As (R-3m, rhombohedral) was studied in HSE03, where its density of states within about 0.2 eV of the Fermi level equals 0.115 states/eV per atom.

Within LAK, TiCoNi2 (P4/mmm, tetragonal) (+2% biaxial strain in the (001) plane) (remark: doubtful) is found to have a density of states within about 0.2 eV of the Fermi level of 0.490 states/eV per atom, a mean Fermi velocity of 1.886 10⁵ m/s, a spin polarisation near the Fermi level of -76.11 %, a largest spin moment on one atom of 1.452 μB, an energy relative to the unstrained cell of 8.667 meV/atom and a mean in-plane stress, positive in tension of 4.774 GPa.

Within TASK, CuSnSb (I4mm, tetragonal) is found to have a density of states within about 0.2 eV of the Fermi level of 0.386 states/eV per atom and a mean Fermi velocity of 9.423 10⁵ m/s.

Fe3Pb2 (R-3m, rhombohedral) (on the lattice of Fe3Sn2) was studied in DFT (r2SCAN), where its density of states within about 0.2 eV of the Fermi level equals 0.422 states/eV per atom, its spin polarisation near the Fermi level equals -1.64 % and its largest spin moment on one atom equals 2.495 μB.

Within DFT (r2SCAN), CaYSe2 (R-3m, rhombohedral) (+4.5% biaxial strain in the (0001) plane) is found to have a density of states within about 0.2 eV of the Fermi level of 0.436 states/eV per atom, a mean Fermi velocity of 5.533 10⁵ m/s, an energy relative to the unstrained cell of 32.50 meV/atom and a mean in-plane stress, positive in tension of 4.465 GPa.

Within hybrid DFT (HSE06), AgCuAuSn (Pmmm, orthorhombic) is found to have a density of states within about 0.2 eV of the Fermi level of 0.258 states/eV per atom.

AgAuSn (F-43m, cubic) was studied in hybrid DFT (HSE06), where its density of states within about 0.2 eV of the Fermi level equals 0.324 states/eV per atom and its mean Fermi velocity equals 12.86 10⁵ m/s.

Within DFT-PBEsol, BaPdBiO6 (P312) is found to have a density of states within about 0.2 eV of the Fermi level of 0.964 states/eV per atom.

Hf2Pt2Co2ZnGa (P-4m2) (at 3 GPa) was studied in DFT (r2SCAN), where its density of states within about 0.2 eV of the Fermi level equals 0.229 states/eV per atom, its spin polarisation near the Fermi level equals 96.31 % and its largest spin moment on one atom equals 1.547 μB.

Fe4CoZn5 (P4/mmm, tetragonal) was studied in DFT-PBEsol, where its density of states within about 0.2 eV of the Fermi level equals 0.729 states/eV per atom, its spin polarisation near the Fermi level equals -56.55 %, its largest spin moment on one atom equals 2.303 μB, its magnetocrystalline anisotropy per volume (positive for an easy axis) equals -0.831 MJ/m³ and its orbital moment of the most magnetic element equals 0.058 μB.

NbS (P-6m2) (+2.25% biaxial strain in the (0001) plane) was studied in hybrid DFT (HSE06), where its density of states within about 0.2 eV of the Fermi level equals 0.547 states/eV per atom, its mean Fermi velocity equals 6.405 10⁵ m/s, its energy relative to the unstrained cell equals 16.54 meV/atom and its mean in-plane stress, positive in tension equals 7.437 GPa.

Within DFT-PBEsol, cubic LaTiO3 (Pm-3m) (at 16 GPa) is found to have a density of states within about 0.2 eV of the Fermi level of 0.356 states/eV per atom.

Within N12, GaAl2BP4 (Imm2, orthorhombic) is found to have a density of states within about 0.2 eV of the Fermi level of 0.240 states/eV per atom.

Within DFT (r2SCAN), Nb2Mo2CN3 (P3m1) (+2.4% uniaxial strain along [0001]) is found to have a density of states within about 0.2 eV of the Fermi level of 0.334 states/eV per atom, an energy relative to the unstrained cell of 10.38 meV/atom and a uniaxial stress, positive in tension of 13.49 GPa.

LiCa2RuO6 (I4/m) (+1.6% uniaxial strain along [110]) was studied in DFT-PBEsol, where its density of states within about 0.2 eV of the Fermi level equals 0.459 states/eV per atom, its spin polarisation near the Fermi level equals 39.92 %, its largest spin moment on one atom equals 0.371 μB, its energy relative to the unstrained cell equals 0.996 meV/atom and its uniaxial stress, positive in tension equals 1.759 GPa.

SrNiPb2 (Cmcm, orthorhombic) (at 3 GPa) was studied in vdW-DF-cx, where its density of states within about 0.2 eV of the Fermi level equals 0.575 states/eV per atom.

Co3Ga2Sn2 (R-3m, rhombohedral) was studied in MS2, where its density of states within about 0.2 eV of the Fermi level equals 0.306 states/eV per atom.

TaSe2 (R3m, rhombohedral) (at 6 GPa) was studied in DFT (LDA), where its density of states within about 0.2 eV of the Fermi level equals 0.746 states/eV per atom and its mean Fermi velocity equals 3.057 10⁵ m/s.

Sr2IrPt (R3m) was studied in DFT (r2SCAN), where its density of states within about 0.2 eV of the Fermi level equals 0.788 states/eV per atom and its mean Fermi velocity equals 3.073 10⁵ m/s.

Within WC, TiTa2Mo (Immm, orthorhombic) is found to have a density of states within about 0.2 eV of the Fermi level of 1.149 states/eV per atom and a mean Fermi velocity of 3.884 10⁵ m/s.

Pt3Al4 (R-3m, rhombohedral) was studied in vdW-DF-C09, where its density of states within about 0.2 eV of the Fermi level equals 0.365 states/eV per atom.

TaN (P63/mmc, hexagonal) was studied in rSCAN, where its density of states within about 0.2 eV of the Fermi level equals 0.443 states/eV per atom.

Ba3Sr5Mg (Imm2) (+1.5% biaxial strain in the (010) plane) was studied in DFT-PBEsol, where its density of states within about 0.2 eV of the Fermi level equals 1.090 states/eV per atom, its energy relative to the unstrained cell equals 1.139 meV/atom and its mean in-plane stress, positive in tension equals 0.256 GPa.

PdPt3In4 (Im-3m, cubic) (-0.75% uniaxial strain along [110]) was studied in BLYP, where its density of states within about 0.2 eV of the Fermi level equals 0.368 states/eV per atom.